Calculated properties

At the PET-OMAD-S (machine-learned potential) level, Zr4NbV3W4 (#10) shows a transverse speed of sound in a polycrystal of 1.961 km/s and an elastic Debye temperature of 254.1 K. According to SevenNet-0 (machine-learned potential), Y3AgAuIn (#139) has a transverse speed of sound in a polycrystal of 1.238 km/s and an elastic Debye temperature of 143.3 K.